When SiH4 on H-terminated Si(111), all top-layer Si dangling bonds capped by H (adsorbed without dissociation, 0.87/nm²) is calculated with r2SCAN+rVV10 (remark: not checked against measurements), the adsorption energy (negative if bound) is -0.12 eV.
When tricarbonyl(1,3-cyclohexadiene)ruthenium adsorbed on amorphous HfO2 with 6.7 OH per nm² (adsorbed without dissociation, 0.84/nm²) is calculated with HSE06-D3//r2SCAN+rVV10 (remark: not checked against measurements; one small patch, and a learned potential made the glass), the adsorption energy (negative if bound) is -1.26 eV.
We ran RPBE-D3//r2SCAN+rVV10 on Hf(NEt2)4 adsorbed on hydroxylated monoclinic ZrO2(-111), with 4.5 bridging OH per nm² (adsorbed without dissociation, 0.56/nm²) (remark: not checked against measurements; at best metastable, as a reacted form is lower in r2SCAN+rVV10) and found that its adsorption energy (negative if bound) is -1.48 eV.
When Ru(hfac)2(CO)2 adsorbed on Ru(0001) (hfac: hexafluoroacetylacetonate) is calculated with r2SCAN+rVV10//rev-vdW-DF2 (remark: the same calculation in rev-vdW-DF2 missed its lab check), the adsorption energy (negative if bound) is -4.46 eV and the formation energy (against Ru(s), CH4(g), H2O(g), HF(g) and H2(g)) is 20.57 eV.
We ran CCSD(T)-corrected RPA+rSE//r2SCAN+rVV10 on H2O on the (101) surface of α-cristobalite SiO2 carrying 4.9 Cl atoms per nm² (adsorbed without dissociation, 0.61/nm²) (remark: not checked against measurements) and found that its adsorption energy (negative if bound) is -0.24 eV.
When AlBr/Mo(321) is calculated with r2SCAN+rVV10//rev-vdW-DF2 (remark: the same calculation in rev-vdW-DF2 missed its lab check; some starts fell apart, so it may be short-lived), the adsorption energy (negative if bound) is -4.39 eV and the formation energy (against Al(s), HBr(g) and H2(g)) is -3.64 eV.
We ran ωB97M-V//r2SCAN+rVV10 on RuO4 on fluorinated alpha-Al2O3(0001) with 15.3 bridge-bonded F per nm² (adsorbed without dissociation, 0.73/nm²) (remark: not checked against measurements) and found that its adsorption energy (negative if bound) is -0.31 eV.
We ran ωB97M-V//r2SCAN+rVV10 on BCl3 on beta-Si3N4 (0001) having 6.0 OH/nm² plus 6.0 NH/nm² (adsorbed without dissociation, 0.67/nm²) (remark: not checked against measurements; the surface is metastable, as it has a lower form; a bond of the surface opens) and found that its adsorption energy (negative if bound) is -1.19 eV.